Task: estimate the PET-OMat-S (machine-learned potential) result for HfTaB4 in Immm.
Answer: G_Hill 227.8 GPa, VRH-averaged elastic modulus E 532.6 GPa, highest zone-center phonon frequency of the computed cell 800.6 1/cm, energy relative to the composition-weighted average of HfB2 and TaB2 in their P6/mmm forms -28.99 meV/atom, Poisson's ratio (Hill) 0.169 and polycrystalline P-wave velocity 6.997 km/s

Q: What does DFT-PBEsol give for CoNiAl2 in Pmma?
A: The mean atomic volume is 12 Å3/atom.

Q: What does HSE06+D3(BJ) give for a sheet of BiSbS3 in Cm (2 layers)?
A: The computed Eg^dir is 1.068 eV.

Task: estimate the HSE06@PBE result for the (1 0 0) surface of argutite (GeO2) (8.8 Å film).
Answer: computed energy gap 4.2 eV
When bulk GeO2 (rutile, P42/mnm) is measured, the band gap is 4.68 eV.

Task: estimate the DFT-PBE result for AlIn3Sb4 in Pm-3m, No. 221 (remark: doubtful: it includes the strain energy of another functional's geometry).
Answer: energy relative to the composition-weighted average of InSb and AlSb in their Fm-3m forms 26.48 meV/atom

Task: estimate the DFT-PBE result for Zn3Hg3S4Se2 in P1, No. 1 (remark: doubtful: the gap is so narrow that the bands may be inverted).
Answer: effective mass of electrons 0.04 m0

Q: What does PET-OMat-S (machine-learned potential) give for Zn on the Fe site in L21 MnFe2Al (1 in 16) (remark: not the ground state)?
A: The energy of substitution is 0.7 eV.

Task: estimate the MS2 result for a neutral Pb-on-Ti antisite defect (site 1 of 2) in CaPbTi2O6 in P4mm, No. 99 (40-atom cell, from the pure elements) (remark: doubtful: it includes the strain energy of another functional's geometry).
Answer: E_form 8.8 eV

Task: estimate the PET-OMat-S (machine-learned potential) result for AuAg3 in Pmmn, No. 59.
Answer: ΔEf 0.0 eV per atom

Q: What does GFN1-xTB (tight binding) give for Sn5Si2Ge in I-42m, No. 121?
A: The highest zone-center phonon frequency of the computed cell is 342.3 1/cm and the energy relative to the composition-weighted average of SiGe3 and Sn3Si in their P-4m2 forms is -95.89 meV/atom.

Q: What does PET-MAD-S 1.6 (machine-learned potential) give for AuGaTe2 in P3m1, No. 156?
A: The ΔEf is -0.2 eV per atom.

Task: estimate the DFT-PBEsol result for W3GeSi5 in Fmm2, No. 42.
Answer: lattice parameter a 4.555 angstrom, length of lattice vector b 13.66 angstrom, unit-cell parameter c 7.875 angstrom, ρ 10.36 g/cm^3, average nearest-neighbor distance ⟨dNN⟩ 2.592 angstrom and smallest interatomic separation 2.578 angstrom